Simulation summary

Task: estimate the PET-OMAD-S (machine-learned potential) result for Al2GeSiY2 in Amm2 (m/n superlattice, m = 1, n = 1).
Answer: Hill shear modulus 58.88 GPa, aggregate Young's modulus Y (VRH) 143.7 GPa and frequency of the highest optical mode at Γ in the computed cell 322.8 cm^-1

Q: What does MACE-MPA-0+D3(BJ) (machine-learned potential) give for In2Ga2AsSb3 in Pmm2?
A: The Hill shear modulus is 20.85 GPa, the aggregate Young's modulus Y (VRH) is 54.92 GPa, the frequency of the highest optical mode at Γ in the computed cell is 216.2 cm^-1, the ν (Hill average) is 0.317, the estimated Vickers hardness (empirical correlation) is 3.148 GPa and the polycrystalline longitudinal sound velocity is 3.736 km s⁻¹.

Task: estimate the PET-OMat-S (machine-learned potential) result for Co2NiSi2Ti in Pmc21 (m/n superlattice, m = 1, n = 1).
Answer: Hill shear modulus 69.24 GPa, aggregate Young's modulus Y (VRH) 184.4 GPa, frequency of the highest optical mode at Γ in the computed cell 489.8 cm^-1, ν (Hill average) 0.332, polycrystalline longitudinal sound velocity 6.569 km s⁻¹ and shear sound speed (polycrystalline) 3.295 km s⁻¹

Q: What does EAM (force field) give for Al4TiW in F-43m?
A: The Hill shear modulus is 40.35 GPa, the aggregate Young's modulus Y (VRH) is 109.1 GPa, the elastic stiffness constant C11 is 176.8 GPa, the elastic stiffness constant C12 is 95.82 GPa, the elastic stiffness constant C44 is 40.26 GPa and the frequency of the highest optical mode at Γ in the computed cell is 442.2 cm^-1.